Computed values

ωB97X-D3(BJ) run on gaseous CH3CF2CH3⁺, doublet, cation of: 2,2-difluoropropane finished: shortest distance between bonded carbon and hydrogen atoms = 1.086 Å, longest bonded C–H distance = 1.100 Å, minimum bond length d_min(C–C) = 1.499 Å, maximum C-C bond length = 1.917 Å, bond distance d(C–F) = 1.294 Å
RPBE//r2SCAN+rVV10 run on TiN(100), starting from the clean surface, with 5.6 N per nm² each exchanged for 2 O, removal of one surface atom as NO(g), 0.71 nm² supercell (remark: not checked against measurements; a rebuilt layer, which a real surface needn't reach; an upper bound) finished: energy cost of removal at the easiest site found, with any ligands abstracted from the surface = 6.71 eV